When the gas-phase dissociation BCl2(NMe2) → BCl2 + NMe2 is calculated with B2GP-PLYP-D3(BJ)//ωB97X-D3(BJ) (remark: not checked against measurements), the energy required to break the bond at T = 0 K is 5.34 eV. We ran harmonic transition-state theory on rev-vdW-DF2 on the reaction Ni(iPr-amd)* → Ni* + iPr-amd* on Si-terminated NiSi2(111) (iPr-amd: N,N'-diisopropylacetamidinate) (remark: this method missed its lab check on barriers; the surface itself rearranges; the barrier may be too low, as DFT didn't follow the whole path) and found that its log10 of the forward rate constant in s⁻¹ at 200 °C is -2.7, its log10 of the forward rate constant in s⁻¹ at 300 °C is 0.1, its log10 of the forward rate constant in s⁻¹ at 400 °C is 2.1 and its log10 of the reverse rate coefficient in s⁻¹ per surface site at 300 °C, for unit coverages of the reacting species is 4.6.